Formula  Symmetry  Functional  Result
SrAcAgS3  #63  r2SCAN+rVV10  average QTAIM charge of Ag 0.18 e; average QTAIM charge of Sr 1.57 e; average QTAIM charge of Ac 2.03 e; average QTAIM charge of S -1.26 e
K2EuSi4O10F  P21/m  DFT (r2SCAN)  average QTAIM charge of K 0.89 e; average QTAIM charge of Eu 2.22 e; average QTAIM charge of Si 3.33 e; average QTAIM charge of O -1.65 e; average QTAIM charge of F -0.81 e
ZnScInS3  #63  DFT (r2SCAN)  average QTAIM charge of Zn 0.86 e; average QTAIM charge of Sc 1.87 e; average QTAIM charge of In 0.76 e; average QTAIM charge of S -1.16 e
ordered Hf0.5Ti0.5S3  #6  r2SCAN+rVV10  average QTAIM charge of Hf 2.17 e; average QTAIM charge of Ti 1.80 e; average QTAIM charge of S -0.66 e
Cr2ZnN  #160  DFT (r2SCAN)  average QTAIM charge of Cr 0.92 e; average QTAIM charge of Zn -0.27 e; average QTAIM charge of N -1.56 e
diammonium hexachloroplatinate ((NH4)2PtCl6)  #225  r2SCAN+rVV10  average QTAIM charge of N -1.13 e; average QTAIM charge of H 0.49 e; average QTAIM charge of Pt 1.08 e; average QTAIM charge of Cl -0.46 e
GdScS3  #62  DFT (r2SCAN)  average QTAIM charge of Gd 1.97 e; average QTAIM charge of Sc 1.87 e; average QTAIM charge of S -1.28 e
Cu3Ga2  #12  DFT (r2SCAN)  average QTAIM charge of Cu -0.10 e; average QTAIM charge of Ga 0.14 e